Simulation summary

r2SCAN+rVV10 predicts that GaMe3 adsorbed on GaAs(110), with one OH on each top Ga and one H on each top As (coverage 0.74 per nm², intact) (remark: the surface is metastable, as it has a lower form; at best metastable, as a reacted form is lower in r2SCAN+rVV10) has a shortest Ga_ads–O_surf bond distance of 2.09 Å and a largest change in Ga-C bond length on adsorption of 0.029 Å.
HSE06 on r2SCAN geometries predicts that an O atom (neighbours In at 2.02 Å (which has 5 O), In at 2.16 Å (5 O), In at 2.24 Å (4 O); 3.88 Å from the defect) at an O vacancy holding one H (charge -1; as H on metal; the missing O was bonded to 3 In and 1 Ga; nearest metals Ga at 1.8 Å, In at 2.2 Å, In at 2.4 Å, In at 2.5 Å and Ga at 3.4 Å) in amorphous indium gallium zinc oxide with an atomic ratio of In:Ga:Zn = 2:1:2 (remark: such values missed their lab check; a learned potential made the glass; it may ionize in a larger cell; metals trap two of the electrons, and in HSE06 such forms are almost never as stable as charge +1) has a ¹⁷O C_Q of -2.88 MHz and a η_Q of 0.73.
TASK on r2SCAN geometries gives AlSb:Si (F-43m, N_Si = 2.7×10²⁰ cm⁻³, 1.56% of Sb sites) (periodic array of neutral dopants, at the undoped r2SCAN+rVV10 lattice, no spin-orbit coupling) (remark: not checked against measurements) a p/N_A of 1.
PBEsol ΔSCF on HSE06 geometries predicts that an added O atom (bonded to 2 Si at 1.64 to 1.65 Å with an angle of 136°; 0.7 Å into the Si from the interface) at a Si dangling bond (backed by three Si, a model of the Pb1 centre) with added O (charge 0; spin moment 1 μB; 0.6 Å into the Si from the interface) in a stack of (001)Si/SiO₂ structure (remark: atoms' shifts narrowly missed their lab check; one small model of the interface; the mean of any spin-split line; the defect has rebonded away from its first site; includes this model's interface dipole) has an O 1s core-level shift with respect to the mean binding energy in the interior of a-SiO₂ without the defect of -1.58 eV.
PBEsol on r2SCAN geometries predicts that the recoil ejection of Mg from the surface of initially bare MgO(100), then modified (O replaced by 2 F: 2.8 per nm²) (kick along the outward normal to the Mg atom, which has 4 Mg-F bonds to the surface and is outermost, 1.41 nm² cell at 0 K) (remark: not checked against measurements) has an unrelaxed removal energy of neutral Mg (all atoms fixed) of 13.15 eV.
LAK with a full core hole on r2SCAN geometries gives an O atom (of a hydroxyl; neighbours Ga at 1.97 Å (which has 5 O), In at 2.13 Å (4 O), In at 2.60 Å (6 O); H at 0.988 Å; 0.99 Å from the defect) at interstitial H (charge +1; as a hydroxyl; nearest metals Ga at 2.5 Å, In at 2.6 Å, In at 2.9 Å, In at 3.0 Å and In at 3.1 Å) in amorphous In-Ga-O with In:Ga = 3:1 (1 eV broadening, energy scale calibrated to ZnO's measured peak) (remark: not checked against measurements; a learned potential made the glass) an O K-edge absorption cross section at the 1st of 3 peaks of 0.90 Mb, a peak absorption cross section at the oxygen K edge (2nd peak out of 3) of 1.29 Mb and a σ_peak (O K-edge XAS, peak 3 of 3) of 0.79 Mb.
ωB97X-D3(BJ) gives the product complex of the gas-phase ligand exchange Ta(CH3)3Cl2 + Zn(C2H5)2 → Ta(C2H5)(CH3)2Cl2 + Zn(C2H5)(CH3) (singlet) a separation of the zinc and carbon atoms between which the reaction forms a bond of 1.95 Å and a Mayer bond order of the new Zn–C bond made by the reaction of 1.02.
HSE06 ΔSCF gives a Si atom (bonded to 4 O at 1.58 to 1.69 Å; 2.3 Å from the defect's centre; 2.4 Å into the amorphous SiO2 from the interface at the N face (000-1) of GaN) at interstitial H (charge +1; 3.4 Å into the amorphous SiO2 from the interface at the N face (000-1) of GaN) in a stack of slab of GaN with SiO₂-covered polar faces (remark: atoms' shifts narrowly missed their lab check; one small model of the interface; the frozen core made Si's shifts 12% too large in test molecules) a Si 2p core-level shift (CLS) referenced to the same atom in the defect-free cell of 1.70 eV.
LC-ωPBE-D3(BJ)/SMD//B3LYP-D4 gives the aqueous cleavage of the B-O bond of BF₂-OSi(OH)₃ (a cluster model of borosilicate glass) by HF with HCl (3 further explicit waters, etchant at 1 mol/L, its parts already together, an alternative to the lowest path found, associative path) (remark: this method missed its lab check; rough, as a constrained structure stands in for a saddle) a ΔG‡(25 °C, largest rise from reactants or any earlier minimum) of 75.4 kJ/mol.
HSE06 gives an O vacancy near the interface of ZrO₂/SiO₂ on Si(001) (1.8 Å into the amorphous ZrO2 from interface 3, the second interface of SiO2 with ZrO2, at a site bonded to 3 Zr) (remark: one site in one model) a net magnetic moment (spin only) in charge state +1 of 1 μ_B, a closest Zr–Zr distance across the vacancy at charge +1 of 3.36 Å and a largest Hirshfeld-projected spin on any one atom, an Zr atom, charge state +1 of 0.32 μ_B.
RPBE on r2SCAN geometries predicts that dissolved Mn in MoP (space group P-6m2) (rich limits set by the pure elements or spontaneous vacancies, ignoring other compounds) (remark: the same calculation in r2SCAN missed its lab check) has an activation energy for Mo-vacancy-mediated diffusion at equilibrium under Mo-rich conditions, referenced to the most stable site of 5.65 eV and a Q (V_Mo mechanism, equilibrium, P-rich, from the most stable site) of 4.40 eV.
LDA predicts that monoclinic (P21/c) ZrO2 with Ti on 12.5% of the cation sites (clamped to the polar phase's (001) plane at +2% biaxial strain, in its own lowest orientation, one quasi-random Zr28Ti4O64 cell) (remark: not checked against measurements) has a total energy difference with respect to the Pca2_1 ferroelectric film of -70.3 meV per formula unit.
DD-r2SCAN gives a hafnium–fluorine defect pair (Hf(Si)–Fᵢ) in alpha-quartz silicon dioxide (net spin 0 μB at charge +1 and 1 μB at charge 0, in a metastable form at charge +1) (remark: the same atoms are lower as another defect; a lower electronic state was found; one vibration describes it poorly; such values missed their lab check) a mean number of phonons emitted (Huang–Rhys factor) on relaxing in charge state +1 from the charge 0 geometry of 69, a ħΩ (charge +1, +1/0 configuration coordinate) of 39 meV, a mean number of phonons emitted (Huang–Rhys factor) on relaxing in charge state 0 from the charge +1 geometry of 200, a ħΩ (charge 0, +1/0 configuration coordinate) of 26 meV and an emission FWHM at 0 K for electron capture in charge state +1 of 1.23 eV.
r2SCAN ΔSCF on r2SCAN+rVV10 geometries predicts that a C atom (bonded to 3 H and N; one of 4 alike) of intact adsorbed SiMe2(NMe2)2 on F-terminated amorphous Al₂O₃ (7.2 F nm⁻²) (coverage 0.90 per nm²) (remark: its lab check passed, but had no case like this; one small patch, and a learned potential made the glass; the surface is metastable, as it has a lower form) has a C 1s BE (vs. E_vac of the adsorbate-free surface, one-point calibration to experiment) of 292.56 eV.
PBEsol on HSE06 geometries gives B on Ge's site next to interstitial F in zinc-blende SiGe (space group F-43m) (an ordered alloy, charge -1, spin 1/2, about Cs symmetry, nucleus: Si with 4 Ge at 2.36 to 2.41 Å, 2.36 Å from the atom with the most spin, mean of 2 alike) (remark: this charge is never the stable one; probably depends on the cell's size) a spin density integrated over the atom's Voronoi cell of 0.041 electrons.
PBE0-D3(BJ)//ωB97X-D3(BJ) predicts that the product complex of the gas-phase protolysis NiCp(NO) + HCl → NiCl(NO) + CpH (singlet) (remark: not checked against measurements; spin-contaminated) has a H − H(separated reactants) at 298 K of -12.4 kJ/mol.